Calculated properties

a shorted capacitor of tetragonal (P4mm) PbTiO3 (001) between Pd(001) electrodes, 16 cation planes thick, ending in TiO2 below and PbO above, fcc Pd strained to fit the film, abrupt single-domain model, polarized away from the top interface
functional: RPBE on r²SCAN+rVV10 geometries
remark: not checked against measurements; carriers spilled into the film in r2SCAN+rVV10, so barriers and fields reflect a pinned band edge, not the interface
out-of-plane internal field E_int in the film (positive if parallel to the polarization): -4.5 MV/cm

short-circuited Mo(110)/Hf₀.₅Zr₀.₅O₂(001)/Mo(110) capacitor with a polar Pca2_1 film, 8 cation planes thick, ordered alloy, bcc Mo strained to fit the film, abrupt single-domain model, polarization counted from cubic fluorite, with Ta in place of all the outermost cations and 1/2 O added for each outermost cation at its top interface, polarized away from the top interface
functional: r²SCAN+rVV10
remark: not checked against measurements
out-of-plane internal field E_int in the film (positive if parallel to the polarization): -3.1 MV/cm

Al(111)/wz-Al₀.₆₇Sc₀.₃₃N(0001)/Al(111) heterostructure under short-circuit conditions, 8 cation planes thick, ordered alloy with zigzag chains of the rarer cation, fcc Al strained to fit the film, abrupt single-domain model, with 1/3 F added for each outermost cation at its top interface, polarized away from the top interface
functional: RPBE on r²SCAN+rVV10 geometries
remark: not checked against measurements; an electrode reconstructed
out-of-plane internal field E_int in the film (positive if parallel to the polarization): -3.8 MV/cm

Au(111)/wz-Al₀.₆₇Sc₀.₃₃N(0001)/Au(111) heterostructure under short-circuit conditions, 8-cation-layer monodomain film, zigzag-chain ordering of the minority cation, abrupt interfaces, face-centered cubic gold strained to match
functional: r²SCAN+rVV10
remark: not checked against measurements; an electrode reconstructed
out-of-plane internal field E_int in the film (positive if parallel to the polarization): -4.2 MV/cm